Calculations on Ta2Ti2GeSi [P4mm] with SOGGA yield an elastic constant C33 of 367.3 GPa, an elastic constant C44 of 90.45 GPa and a Poisson's ratio (Hill average) of 0.309. Calculations on YNi2In4 [I4/mmm] with PBEsol yield an elastic constant C33 of 157.6 GPa, an elastic constant C44 of 17.85 GPa, a Poisson's ratio (Hill average) of 0.388, a longitudinal speed of sound in a polycrystal of 3.800 km/s, a transverse speed of sound in a polycrystal of 1.624 km/s and an elastic Debye temperature of 204.7 K. With PBEsol, we obtain for Ni2Sn [P4/nmm] an elastic constant C33 of 267.0 GPa, an elastic constant C44 of 49.34 GPa, a Drude plasma energy (mean over directions) of 4.774 eV, a Drude plasma energy (in the basal plane) of 4.647 eV, a Drude plasma energy (along c) of 5.018 eV and a resistivity times mean free path, ρλ (mean over directions) of 11.82 10⁻¹⁶ Ω m². Calculations on TiMoCo6 [P4/mmm] with PBEsol yield an elastic constant C33 of 405.1 GPa, an elastic constant C44 of 195.6 GPa, a Poisson's ratio (Hill average) of 0.257, a longitudinal speed of sound in a polycrystal of 7.095 km/s, a transverse speed of sound in a polycrystal of 4.059 km/s and an elastic Debye temperature of 603.2 K.